Task: estimate the HSE06-D3(BJ)//r2SCAN+rVV10 result for the reaction C5H15N2Si* + H* → CH4 + C4H12N2Si* at a full inhibitor layer of tris(dimethylamino)(methyl)silane (bound by SiMe(NMe2)3 + H* → SiC5H15N2* + C2H7N; 1.4 per nm²) on OH-terminated amorphous SiO2 (4.1 OH nm⁻²) (lateral cell area: 1.45 nm²) (remark: r2SCAN+rVV10 missed its lab check on layers' densities and losses; one patch of a glass that a learned potential made; the slab has a lower form).
Answer: reaction energy ΔE, products in the adsorbed state -0.20 eV, reaction energy to the separated products -0.02 eV and product desorption energy 0.18 eV

Task: estimate the PBEsol + transition-state theory with r2SCAN vibrations result for interstitial Zr in ZrSi2 (zirconium disilicide) (Cmcm, #63) (remark: the same calculation in r2SCAN missed its lab check on diffusion in compounds; a lower path may exist).
Answer: log10(D_defect,b / cm² s⁻¹) at 300 °C -35.1

Q: What does optB88-vdW//rev-vdW-DF2 give for adsorbed CH3CCCCH on Mo(110) (remark: the same calculation in rev-vdW-DF2 missed its lab check on binding energies)?
A: The ΔG of adsorption at 200 °C and a pressure of 10 Pa, harmonic adsorbate model is -3.93 eV, the ΔG of adsorption at 300 °C and a pressure of 10 Pa, harmonic adsorbate model is -3.63 eV and the ΔG of adsorption at 400 °C and a pressure of 10 Pa, harmonic adsorbate model is -3.33 eV.

Q: What does DD-r2SCAN + one-dimensional multiphonon theory with HSE06 coupling give for the Al–H complex (Al_{Hf}–H_{i}) in baddeleyite-type hafnium oxide (net spin moment: 1 μB for charge -1, 0 μB for charge -2, metastable defect configuration for charge -2) (remark: one charge is never the lowest (negative U); a lower electronic state was found; depends on the cell's size; such values missed their lab check badly, and real capture can be far faster)?
A: The electron-capture cross section of the -1 charge state at 300 K, direct multiphonon process is 3.9e-17 cm².

Q: What does DFT (r2SCAN) give for HfMoGe (Pnma, #62) (crystal structure from r2SCAN, cell edges b, a, c in order of increasing length)?
A: The ρ₀λ product along a (constant mean free path approximation) is 21.5 ×10⁻¹⁶ Ω m², the (ρ₀λ)_b, constant mean free path is 28.0 ×10⁻¹⁶ Ω m², the ρ₀λ product along c (constant mean free path approximation) is 21.0 ×10⁻¹⁶ Ω m² and the resistivity × mean free path (constant MFP, based on direction-averaged conductivity) is 23.1 ×10⁻¹⁶ Ω m².

Task: estimate the r2SCAN-D4//ωB97X-D3(BJ) result for the gas-phase dissociative electron attachment e⁻ + SiH2(nBu) → SiH2⁻ + nBu (remark: not checked against measurements).
Answer: thermochemical threshold Eth(0 K) 1.36 eV

Q: What does PBE0-D3(BJ)//ωB97X-D3(BJ) give for gaseous SiMe2(iPr) (name: isopropyldimethylsilicon) (remark: this method's mean absolute error is over its lab check's limit)?
A: The adiabatic electron affinity (AEA) is 0.84 eV.

Task: estimate the ωB97M-V//ωB97X-D3(BJ) result for the gas-phase dissociation TeH(vinyl) → TeH + C2H3 (remark: not checked against measurements).
Answer: 0 K bond dissociation energy 2.55 eV

Q: What does PBEsol on r2SCAN geometries give for interstitial Cu (Cu_{i}) diffusion in TiTaN2 (I4_1/amd, #141) (alloy with an ordered atomic arrangement) (remark: not checked against measurements)?
A: The migration energy along [100] is 0.78 eV, the Em (3D) is 0.87 eV and the dissolution energy of Cu at the rate-limiting saddle point (reference: bulk copper) is 8.43 eV.

Task: estimate the rev-vdW-DF2 result for the reaction cyclo[C(CH2CH3)CH2CH2CHCH]* → EtCpH* + H* on Co/Si-terminated CoSi2(110) (EtCpH: 1-ethylcyclopentadiene) (remark: not checked against measurements).
Answer: reaction energy relative to isolated adsorbed species, without coadsorbate interactions -0.06 eV

Q: What does HSE06 on r2SCAN geometries give for an In atom (neighbours O at 2.10, 2.12, 2.16, 2.20 and 2.25 Å; nearest metal Ga at 2.95 Å; 2.52 Å from the defect) at an O vacancy (charge +1; the missing O was bonded to 2 In and 1 Ga; nearest metals Ga at 1.9 Å, In at 1.9 Å, In at 2.5 Å, Zn at 3.2 Å and In at 3.5 Å) in amorphous InGaZnO4 with a low mass density of 5.53 g cm⁻³ (remark: a learned potential made the glass; this form is never the stable one in HSE06)?
A: The s-like net spin within the atom's PAW radius is 0.002 electrons, the p-electron spin moment of the atom within its PAW sphere is 0.000 electrons and the d component of the site-projected spin magnetisation (PAW sphere) is 0.001 electrons.

Task: estimate the r2SCAN+rVV10 result for the removal of one surface atom as SiCl4(g) on H-passivated Si(111) slab, one H per top Si atom, with 5.2 HCl per square nanometre adsorbed on it (lateral cell area of 1.15 nm²) (remark: not checked against measurements; a rebuilt layer, which a real surface needn't reach; an upper bound).
Answer: lowest removal energy found among the sites, with any ligands supplied by the surface 1.48 eV

Q: What does harmonic transition-state theory on r2SCAN+rVV10//rev-vdW-DF2 give for breakdown of CF3C(O)CC(CF3)O already adsorbed on ruthenium (0001) into CC(CF3)O* and CF3CO* (remark: the same calculation in rev-vdW-DF2 missed its lab check on barriers)?
A: The log10(k1/s⁻¹), forward step, T = 200 °C is 6.1, the log10(k1/s⁻¹), forward step, T = 300 °C is 7.3, the log10(k1/s⁻¹), forward step, T = 400 °C is 8.1 and the log10 of the reverse rate constant in s⁻¹ at 300 °C, per site at unit coverages is 4.9.

Q: What does r2SCAN-D4//ωB97X-D3(BJ) give for the gas-phase dissociation YCl2(SH) → YCl2 + SH (remark: not checked against measurements)?
A: The 0 K bond dissociation energy is 4.00 eV.

Task: estimate the ωB97M-V//r2SCAN+rVV10 result for the etch step CH3F(g) → CH3 (on 1 O) + F (on 1 Ti) (CH3F breaking its C-F bond) on bare tetragonal SrTiO3(001), TiO2-ended (1.21 nm² cell) (remark: not checked against measurements).
Answer: activation barrier relative to the adsorbed state 1.92 eV, energy of the transition state relative to the isolated reactants 1.21 eV and backward reaction barrier 3.05 eV

Q: What does DLPNO-CCSD(T)/CBS//B3LYP-D4 plus ωB97M-V/SMD solvation give for the aqueous reaction Si(OH)3(CH3) + H2O2 → Si(OH)3(OCH3) + H2O (undissociated molecules at 1 mol/L in pure water, no explicit solvent) (remark: checked against only a few measurements)?
A: The free-energy change ΔG from reactants to products at 25 °C is -336.1 kJ/mol.

Q: What does ωB97M-V//ωB97X-D3(BJ) give for the gas-phase dissociation OsO2F2⁻ → OsO2F + F⁻ (remark: not checked against measurements)?
A: The dissociation energy at 0 K is 3.06 eV.

Task: estimate the DFT (r2SCAN) result for the (10-10) IDB* in GaN (gallium nitride) (P6_3mc, #186) (hole concentration 10×10²⁰ cm⁻³).
Answer: dilatation normal to the fault plane 0.047 Å

Q: What does optB88-vdW//rev-vdW-DF2 give for the elementary reaction *Al(acac)Cl2 → *Al(acac)Cl + *Cl over Al/Ir-terminated IrAl(110) (acac: acetylacetonate) (remark: this method puts whole depositions too far uphill)?
A: The reaction energy relative to isolated adsorbed species, without coadsorbate interactions is -0.22 eV.

Task: estimate the optB88-vdW//rev-vdW-DF2 result for adsorbed SiH2CH3 on W(110) (remark: the same calculation in rev-vdW-DF2 missed its lab check).
Answer: formation energy w.r.t. CH4(g) + SiH4(g) + H2(g) -2.04 eV

Q: What does LDA on r2SCAN+rVV10 geometries give for a proton bound to O at the head-to-tail 90° domain wall on (011) in polar orthorhombic (Pca21) HfO2 (a twin that exchanges b and c, by the operation (a,c,b), charge +1, defect at (0.25, 0.75, 0.75) of the non-polar parent's cell, 3-fold O site, one defect per 74 Å² of wall) (remark: not checked against measurements; the periodic cell distorts the wall's potential step; the wall slides freely from some places; the wall is held partway through a step, so it depends on the defects' spacing; uncorrected for its images' field, which can attract the wall)?
A: The energy of attraction between the defect and the domain wall (negative if they repel) is 0.339 eV.

Task: estimate the B2GP-PLYP-D3(BJ)//ωB97X-D3(BJ) result for the gas-phase dissociative ionization e⁻ + SiH2FI → SiH2F + I⁺ + 2 e⁻ (remark: not checked against measurements).
Answer: thermochemical threshold Eth(0 K) 13.52 eV

Q: What does r2SCAN+rVV10//rev-vdW-DF2 give for the reaction NbF2* + H* → NbF* + HF* on Si-terminated NbSi2(10-12) (remark: this method puts whole depositions too far uphill; the surface itself rearranges)?
A: The reaction energy relative to isolated adsorbed species, without coadsorbate interactions is 1.42 eV.

Task: estimate the LAK on r2SCAN geometries result for an In atom (bonded to 6 O; 2.74 Å from the defect) at interstitial H (charge +1; as a hydroxyl; nearest metals Zn at 2.2 Å, Zn at 2.3 Å, In at 2.7 Å, In at 2.7 Å and In at 2.8 Å) in amorphous In-Ga-Zn-O (In:Ga:Zn = 4:1:1) (remark: such values missed their lab check, which had only other elements; a learned potential made the glass; includes a lasting rearrangement of the glass).
Answer: indium-115 quadrupolar coupling C_Q -197 MHz